Computed values

the reaction Mo(CH2CHCH2)Cp(CO)2* → MoCp(CO)2* + CH2CHCH2* on Mo(321) precovered with 10.8 NH per nm², 1.67 nm² cell | RPBE//rev-vdW-DF2 (remark: only an estimate, as no saddle converged) | apparent activation energy relative to the gas-phase reactant 2.51 eV
monoclinic Co₂PdSe₁₂Ta₄ (C2/m, monoclinic), r2SCAN-optimized geometry with lattice parameters b < a < c | HSE06 + Boltzmann transport with a constant mean free path (remark: the same calculation in r2SCAN missed its lab check; without dispersion, so weakly bound layers or chains may lie too far apart; its Fermi surface is small, so slight doping could change this greatly; this method found a gap on its coarse mesh, which may be false; may not be converged; so anisotropic that a polycrystal's value can lie far from the mean; numerically unsure, as it hardly conducts in one direction) | single-band carrier concentration at 295 K from the absolute value of the mean R_H 0.116 ×10²² cm⁻³
bare (100)-oriented VN surface, recoil ejection of V from the surface, PKA: V with 5 V–N bonds to the surface, depth from topmost atom: 0.33 Å, direction: outward normal, cell: 0.67 nm², temperature: 0 K | r²SCAN | mean vanadium-nitrogen bond length to the surface before the kick 2.03 Å | net atomic charge from Bader analysis of the V atom about to be kicked 1.62 e | mean partial charge from Bader analysis on the nitrogen attached to it before momentum transfer -1.59 e
reaction Ir(C2H4)2(Cp)* → Ir(C2H4)2* + (Cp)* on Ir(211) precovered with 5.5 H per nm², supercell area of 1.82 nm² | optB88-vdW//rev-vdW-DF2 (remark: the same calculation in rev-vdW-DF2 missed its lab check on clean surfaces' barriers; an adsorbate's ring lies on the surface, and has nearly left its metal; the barrier may be far too high, as the path may not begin at the reactant's lowest pose) | forward barrier E_a,fwd, referenced to the adsorbed reactant 1.31 eV
rutile O₂Ti, Pt replacing Ti, charge +2, spin 1, about C1 symmetry, nucleus: O with 3 Ti at 1.92 to 1.99 Å, 2.77 Å from the atom with the most spin, mean of 2 alike | HSE | smallest-magnitude principal value of the ¹⁷O hyperfine tensor 0.36 MHz | ¹⁷O HFC principal value A_ii (second largest in magnitude) 0.42 MHz | principal component of A(¹⁷O) with the largest absolute value -4.26 MHz | core correction A_1c to the ¹⁷O Fermi-contact hyperfine coupling 1.24 MHz
cubic AlLi (Fd3̄m, cubic), C interstitial paired with a Li monovacancy, in a hole beside the vacant site | RPBE + defect scattering theory (remark: not checked against measurements; may depend on the cell's size) | residual resistivity per atomic percent in the dilute limit 116 μΩ cm per at.%
am-In₂O₃, O atom (bonded to 3 In at 2.12 to 2.16 Å), defect-free quenched configuration #7 | r2SCAN with semicore states (remark: such values missed their lab check; a learned potential made the glass) | C_Q(¹⁷O) 3.81 MHz
amorphous In-Ga-Zn oxide (In:Ga:Zn = 3:2:1), Ga atom (bonded to 5 O at 1.87 to 2.01 Å), defect-free, quenched sample 5 | LAK on r2SCAN geometries (remark: such values missed their lab check; a learned potential made the glass) | quadrupole interaction constant C_Q of the ⁷¹Ga nucleus -11.1 MHz